Simulation summary

wurtzite zinc oxide (space group P63mc), point defect Ti_{Zn}, net charge +2 e by HSE06 hybrid DFT => Ti–O interatomic distance (4 closest O neighbours) 1.84 angstrom, Ti–O stretching force constant for the 4 nearest O neighbors 15.9 eV/Å²
B1 magnesium oxide, point defect Ti_{Mg}, net charge +2 e by r2SCAN meta-GGA => Ti–O interatomic distance (6 closest O neighbours) 1.99 angstrom, Ti–O stretching force constant for the 6 nearest O neighbors 4.1 eV/Å²
monoclinic HfO2 (space group P21/c), Ti on Hf's site, neutral by DFT (PBEsol) => separation between titanium and its 7th closest neighboring oxygen atom 2.28 angstrom, bond-stretching force constant k between Ti and its 7th closest O atom -3.0 eV/Å²